DFT results

At the PBE0-D3(BJ)//ωB97X-D3(BJ) level, the gas-phase dissociative ionization e⁻ + GeMe3(SiCl3) → GeMe2(SiCl3) + CH3⁺ + 2 e⁻ (remark: not checked against measurements) shows a thermochemical onset at 0 K of 13.24 eV. At the B2GP-PLYP-D3(BJ)//ωB97X-D3(BJ) level, the gas-phase ion-pair dissociation e⁻ + GaH₂Br → GaHBr⁺ + H⁻ + e⁻ (remark: not checked against measurements) shows a thermochemical onset at 0 K of 10.05 eV. At the ωB97M-V//ωB97X-D3(BJ) level, the gas-phase dissociative ionization e⁻ + MgCl(SH) → Mg(SH) + Cl⁺ + 2 e⁻ (remark: not checked against measurements) shows a thermochemical onset at 0 K of 17.82 eV. According to CCSD(T)//ωB97X-D3(BJ), the production of SiH₃⁻ plus Rh(CO)₂ by dissociative attachment of a free electron to vapor-phase Rh(SiH₃)(CO)₂ (remark: not checked against measurements) has a thermochemical onset at 0 K of 1.63 eV.